{"compound": "Ba5BiGa2", "space_group": "I4/mcm, No. 140", "method": "r²SCAN", "resistivity times mean free path along worst axis [×10⁻¹⁶ Ω m²]": 154, "spin polarisation of current [%]": 7}
{"compound": "Pd3PtTi2", "space_group": "Cmmm, No. 65", "method": "r²SCAN", "log moment slope with log volume": 0.81, "hydrostatic bulk modulus [GPa]": 194}
{"compound": "Pd2Sc5", "space_group": "Cccm, No. 66", "method": "r²SCAN", "electrons per atom (filled shells, Sc 3d)": 1.8, "band centre from the Fermi level (filled shells, Sc 3d) [eV]": -1.39, "electrons per atom (filled shells, Pd 4d)": 9.2, "band centre from the Fermi level (filled shells, Pd 4d) [eV]": -3.73}
{"compound": "Al2CoFe", "space_group": "Pmma, No. 51", "method": "r²SCAN", "permittivity at 633 nm (ε1)": 1.6, "permittivity at 633 nm (ε2)": 18}
{"compound": "cesium strontium iodide (CsSrI3)", "space_group": "Cmcm, No. 63", "method": "r2SCAN+rVV10", "nearest neighbours (Sr–I) [Å]": 3.23, "nearest neighbours (Cs–I) [Å]": 3.83}
{"compound": "Ac2IKO8", "space_group": "P2/m, No. 10", "method": "r²SCAN", "mean Bader basin volume (K) [Å³]": 19.4, "mean Bader basin volume (Ac) [Å³]": 20.7, "mean Bader basin volume (I) [Å³]": 8.4, "mean Bader basin volume (O) [Å³]": 13.8}
{"compound": "Ga4Ir5Mg", "space_group": "P4/mmm, No. 123", "system": "Ir-193 Mossbauer data", "method": "r²SCAN", "mean isomer shift against Ir metal [mm/s]": -1.07}
{"compound": "Ba2ZnNpS5", "space_group": "Cmc21", "method": "r2SCAN+rVV10", "energy above hull [meV/atom]": 3, "cohesive energy [eV/atom]": 4.90, "density [g/cm³]": 5.25, "formation energy with spin-orbit coupling [eV/atom]": -1.961}
{"compound": "Li4Np3S8Sc", "space_group": "R-3m, No. 166", "method": "r²SCAN", "states at the Fermi level per eV per atom of its element (Sc 3d)": 0.005, "states at the Fermi level per eV per atom of its element (Np 6d)": 0.004, "states at the Fermi level per eV per atom of its element (Np 5f)": 0.034, "states at the Fermi level per eV per atom of its element (S 3p)": 0.004}
{"compound": "AgCa2Rh", "space_group": "P4/mmm, No. 123", "method": "r²SCAN", "field gradient Vzz (Ag) [×10²¹ V/m²]": 1.98, "field gradient's asymmetry (Ag)": 0.00}
{"compound": "Ba2Ni5Ge3", "space_group": "Ibam", "method": "r²SCAN", "mean Bader charge (Ba) [e]": 1.30, "mean Bader charge (Ni) [e]": -0.31, "mean Bader charge (Ge) [e]": -0.35}
{"compound": "Au5InLa", "space_group": "I-4m2, No. 119", "method": "r²SCAN", "permittivity at 633 nm (ε1)": -5.8, "permittivity at 633 nm (ε2)": 26}
{"compound": "TiIrO4", "space_group": "Pc", "method": "r²SCAN", "nearest neighbours (Ti–O) [Å]": 1.87, "nearest neighbours (Ir–O) [Å]": 1.95}
{"compound": "Sr5Ca", "space_group": "Cmmm", "method": "r²SCAN", "remark": "metallic, and in good metals electrons carry most of the heat", "bulk over shear modulus": 2.35, "longitudinal sound speed [km/s]": 2.83, "transverse sound speed [km/s]": 1.47, "mean sound speed [km/s]": 1.65, "Debye temperature [K]": 130, "minimum lattice thermal conductivity [W/(m K)]": 0.22}
{"compound": "Ta2Co2In", "space_group": "P4/mbm", "method": "r²SCAN", "colour CIELAB (L*)": 79, "colour CIELAB (a*)": 0.00, "colour CIELAB (b*)": 0.00, "colour CIELAB (C*)": 1}
{"compound": "Ni5Si", "space_group": "Cmmm, No. 65", "method": "r²SCAN", "nearest neighbours (Ni–Ni) [Å]": 2.42, "nearest neighbours (Ni–Si) [Å]": 2.42}
{"compound": "Nb14VMo", "space_group": "P4/mmm", "method": "r²SCAN", "mean Bader basin volume (Nb) [Å³]": 17.8, "mean Bader basin volume (V) [Å³]": 14.3, "mean Bader basin volume (Mo) [Å³]": 19.4}
{"compound": "CGeNaO7P", "space_group": "P2_1/m, No. 11", "method": "r²SCAN", "energy above hull [meV/atom]": 28, "cohesive energy [eV/atom]": 5.20, "density [g/cm³]": 3.12}
{"compound": "Hf3NiSb2Ti3", "space_group": "P-62m, No. 189", "method": "r²SCAN", "quadrupole coupling size (Ti) [MHz]": 20.9, "highest NQR line (Ti) [MHz]": 4.15, "field gradient Vzz (Ni) [×10²¹ V/m²]": 6.01, "field gradient's asymmetry (Ni)": 0.03, "quadrupole coupling size (Ni) [MHz]": 23.5, "highest NQR line (Ni) [MHz]": 11.8}
{"compound": "Ba2MoNpO6", "space_group": "I4/m, No. 87", "method": "r2SCAN+U", "distance to the next valence band of its spin [eV]": 0.06}
{"compound": "BaCu2HfSe4", "space_group": "I222", "method": "r2SCAN+rVV10", "electron mass (along a) [m_e]": 0.47, "electron mass (along c) [m_e]": 0.57, "electron mass (along b) [m_e]": 0.81}
{"compound": "AuBr6Cu2Tl2", "space_group": "P-1, No. 2", "method": "r2SCAN+rVV10", "hole mass (at 10° from b) [m_e]": 2.7, "hole mass (at 6° from the normal to the bc plane) [m_e]": 3.4, "hole mass (at 9° from the normal to the ab plane) [m_e]": 9.3}
{"compound": "Sc3IrGa3Si2", "space_group": "P-62m", "method": "r²SCAN", "interband ε2 (3 eV)": 21, "interband ε2 (5 eV)": 11}
{"compound": "Au4ScZn6", "space_group": "P-6m2, No. 187", "method": "r²SCAN", "volume [Å³/atom]": 17.2}